When triclinic Bi<sub>3</sub>P<sub>4</sub>S<sub>4</sub>Sb (P1) is calculated with HSE06+D3(BJ) (remark: doubtful: it includes the strain energy of another functional's geometry), the SbPS–BiPS mixing energy (P1 endmembers as reference) is -1.821 meV/atom.

When triclinic BiP<sub>2</sub>S<sub>2</sub>Sb (P1) is calculated with optB88-vdW (remark: doubtful: the reference from which the result counts may be unsound), the SbPS–BiPS mixing energy (P1 endmembers as reference) is 0.713 meV/atom.